r²SCAN run on AgTeO3 (P21/c) finished: electrons per atom (filled shells, Ag 4d) = 9.9, band centre from the valence band top (filled shells, Ag 4d) = -1.68 eV, electrons per atom (filled shells, Te 5s) = 1.1, band centre from the valence band top (filled shells, Te 5s) = -9.51 eV, electrons per atom (filled shells, Te 5p) = 1.6, band centre from the valence band top (filled shells, Te 5p) = -5.58 eV
r²SCAN run on Cs2TlBiO4 (I-4) finished: electrons per atom (filled shells, Cs 5p) = 5.9, band centre from the valence band top (filled shells, Cs 5p) = -8.65 eV, electrons per atom (filled shells, Tl 6s) = 0.9, band centre from the valence band top (filled shells, Tl 6s) = -6.06 eV, electrons per atom (filled shells, Tl 6p) = 0.9, band centre from the valence band top (filled shells, Tl 6p) = -3.57 eV
r²SCAN run on CaFe2Si3 (calcium iron silicide) (Cmcm) finished: electrons per atom (filled shells, Fe 3d) = 7.1, band centre from the Fermi level (filled shells, Fe 3d) = -2.41 eV, electrons per atom (filled shells, Si 3p) = 3.1, band centre from the Fermi level (filled shells, Si 3p) = -4.32 eV
r²SCAN run on intermetallic TaWZn4 (F-43m) finished: electrons per atom (filled shells, Ta 5d) = 4.5, band centre from the Fermi level (filled shells, Ta 5d) = -2.09 eV, electrons per atom (filled shells, W 5d) = 5.5, band centre from the Fermi level (filled shells, W 5d) = -1.84 eV, electrons per atom (filled shells, Zn 3d) = 9.9, band centre from the Fermi level (filled shells, Zn 3d) = -7.68 eV